Formula & Space group & System & Theory & Remark & Energy relative to the C2/m ordering [meV atom⁻¹] \\
\hline
Ta2SnS6 & P1 & P1 order & SevenNet-l3i5 (machine-learned potential) & doubtful: it includes the strain energy of another functional's geometry & 20.97 \\
Ba2Cu2Cd2Te5 & P1 & - & HISS & doubtful: it includes the strain energy of another functional's geometry & 42.95 \\
CrZr$_2$HfC$_4$ & P1 & ordered variant in P1 & HSE06 & doubtful: it includes the strain energy of another functional's geometry & 28.59 \\
Y$_2$BaSe$_3$ & P$\bar{3}$m1 & P3m1 atomic arrangement with 33% mixed pairs & TM & doubtful: it includes the strain energy of another functional's geometry & 0.016 \\
ordered Sc$_{0.4}$In$_{0.2}$Ga$_{0.4}$N & P$\bar{1}$ & P$\bar{1}$ atomic arrangement with 56% mixed pairs & r²SCAN & doubtful: it includes the strain energy of another functional's geometry & -0.890 \\
Cd$_2$Zn$_2$Y$_2$Mg & P$\bar{1}$ & P$\bar{1}$ atomic arrangement with 29% mixed pairs & HSE06 & doubtful: it includes the strain energy of another functional's geometry & 18.06 \\
ordered Hf$_{0.5}$Ti$_{0.5}$Se$_2$ & C2/c & - & BEEF-vdW & doubtful: it includes the strain energy of another functional's geometry & -0.869 \\
WOBr2I2 & P-1 & P-1 order with 71% unlike pairs & rev-vdW-DF2 & - & 5.483 \\
Sn$_2$WS$_4$Se$_2$ & P1 & ordered variant in P1 & PET-OMat-S (machine-learned potential) & doubtful: it includes the strain energy of another functional's geometry & -51.82 \\
Nb$_2$PtS$_6$ & P1 & - & PET-OMAD-S (machine-learned potential) & doubtful: it includes the strain energy of another functional's geometry & -12.35 \\
Ga$_2$MgAg$_2$Y$_2$ & P1 & ordered variant in Cm & r2SCAN+D3(BJ)-ATM & doubtful: it includes the strain energy of another functional's geometry & 36.12 \\
SnZnCu$_2$O$_4$ & P$\bar{1}$ & ordered variant in P$\bar{1}$ & PBEsol & - & -1.209 \\